At the DFT-PBEsol level, Rh(111) under 3% of biaxial tension shows a surface d-band centre of Rh, referenced to the Fermi energy of -1.69 eV.
According to DFT-PBEsol, two layers of pseudomorphic Rh on Ir(111) (remark: the added element's arrangement is assumed) has a surface d-band centre of Rh, referenced to the Fermi energy of -1.76 eV.